First-principles data

formula & symmetry & theory & effective mass of electrons [m0] \\
\hline
K2La4Cu4S9 & C2/m & r2SCAN meta-GGA & 0.86 \\
BiCuOS & C2221 & r2SCAN meta-GGA & 0.34 \\
BaAg2SiSe3S & P1, #1 & r2SCAN+rVV10 & 0.24 \\
Pm4SmN5 & I4 & r2SCAN meta-GGA & 0.13 \\
KSnS3 & P-1, #2 & r2SCAN+rVV10 & 0.75 \\
Rb3PrNd2Te6 & C2/m, #12 & r2SCAN+rVV10 & 0.49 \\
CsUCl4 & C2/c, #15 & r2SCAN+U & 0.35 \\
BaBi2S4 & Cmcm, #63 & r2SCAN+rVV10 & 0.31 \\
RbRhF4 & I4/mcm, #140 & r2SCAN meta-GGA & 3.40 \\
C15H17NO5S2 & P2_1, #4 & r2SCAN+rVV10 & 12.00 \\
thortveitite-type Zn2P2O7 & - & r2SCAN meta-GGA & 0.44 \\
Cs2NaAlSb2 & Ibam, #72 & r2SCAN+rVV10 & 0.57 \\
NaLiCe2Br8 & P2/m & r2SCAN+U & 27.00 \\
BaBi(BF4)F6 & Pnma, #62 & r2SCAN meta-GGA & 2.50 \\
C4H14N2O6P2Zn2 & P2_1/c, #14 & r2SCAN+rVV10 & 1.30 \\
K2CdZn2O4 & C2/m, #12 & r2SCAN meta-GGA & 0.37 \\
SnTc(PO4)2 & C2/m, #12 & r2SCAN meta-GGA & 5.10 \\
Na3Tb2YTe6 & C2/m & r2SCAN+rVV10 & 0.45 \\
FrIF6 & R-3 & r2SCAN meta-GGA & 3.30 \\
Cs2NbBr4F2 & C2/m & r2SCAN+rVV10 & 26.00 \\
KTl2In3Br6 & C2/m, #12 & r2SCAN+rVV10 & 0.49 \\
Mg2FeH6 & Fm-3m, #225 & r2SCAN meta-GGA & 0.91 \\
Tl2NiF4 & I4/mmm, #139 & r2SCAN+U & 0.59 \\
RbUPuO6 & C2/m, #12 & r2SCAN meta-GGA & 31.00 \\
C12H10Na2O6P2 & C2/c, #15 & r2SCAN+rVV10 & 7.70 \\
Na2O2·8H2O & C2/c, #15 & r2SCAN+rVV10 & 0.78 \\
Ba4SnTe5 & I4/mmm, #139 & r2SCAN+rVV10 & 0.24 \\
TlI3 & Pnma & r2SCAN+rVV10 & 1.10 \\
AsOF & Cc, #9 & r2SCAN+rVV10 & 0.93 \\
Cs2PdI2Cl2 & Cmmm, #65 & r2SCAN+rVV10 & 0.57 \\
Na2AgF4 & P2_1/c, #14 & r2SCAN meta-GGA & 28.00 \\
PrPoCl & P4/nmm, #129 & r2SCAN+rVV10 & 0.40 \\